Calculated properties

According to r²SCAN+rVV10, Dy2GeI2 (P-3m1) has a modulus of rigidity of 17 GPa and a Young modulus of 43 GPa.
According to r²SCAN+D3, ScSb3F12 (Cm) has a calculated E_g of 5.30 eV.
According to HSE06, BaNaBO3 (C2/m) has a calculated E_g of 5.48 eV.
According to PBE, Bi3Mg4 (P6_3/mmc) has a V/N of 28.8 Å³ per atom.
According to PBE, MgZn2-type Ru2Y has a net spin moment of 0.00 μB per atom.
At the rev-vdW-DF2 level, LiGeCl3 (P6_3) shows a ΔH_f of -1.35 eV per atom.
At the r2SCAN level, MgZrSe2 (P63/mmc) shows a V/N of 20.3 Å³ per atom.
At the r2SCAN level, Re2NbZr(110) surface (Fm-3m) shows a workfunction of 4.42 eV.